cubic LuAG (Lu<sub>3</sub>Al<sub>5</sub>O<sub>12</sub>) in Ia-3d by HSE -> calculated smallest valence-to-conduction band separation at the same k-point 6.62 eV, calculated SOC-corrected band gap 6.60 eV; vs experiment: optical gap = 7.5 eV (garnet, Ce3+-activated phosphor host)
tetragonal CePbGe<sub>2</sub>O<sub>8</sub> in I-4 by HSE -> calculated smallest valence-to-conduction band separation at the same k-point 2.28 eV
cubic tin(IV) sulfate (Sn(SO<sub>4</sub>)<sub>2</sub>) in Pa-3 by HSE -> calculated smallest valence-to-conduction band separation at the same k-point 4.03 eV, ρ 3.96 g/cm³, energy relative to the most stable decomposition products 10 meV atom⁻¹
cubic pyrochlore calcium pyrotantalate by HSEsol -> calculated smallest valence-to-conduction band separation at the same k-point 3.86 eV, ρ 6.62 g/cm³, energy relative to the most stable decomposition products 17 meV atom⁻¹
PbBiCuO2S in P4/nmm by HSE -> calculated smallest valence-to-conduction band separation at the same k-point 1.52 eV, calculated SOC-corrected band gap 1.04 eV
tetragonal indium aluminum antimonide (InAlSb<sub>2</sub>) in I-42d by HSE -> calculated smallest valence-to-conduction band separation at the same k-point 1.26 eV, calculated SOC-corrected band gap 1.03 eV, ρ 5.00 g/cm³, energy relative to the most stable decomposition products 2 meV atom⁻¹
triclinic magnesium vanadium oxide (MgV<sub>4</sub>O<sub>10</sub>) in P-1 by r²SCAN+U -> calculated smallest valence-to-conduction band separation at the same k-point 1.23 eV
rhombohedral In<sub>10</sub>MgSe<sub>8</sub>S<sub>8</sub> in R-3m by r²SCAN+rVV10 -> calculated smallest valence-to-conduction band separation at the same k-point 0.64 eV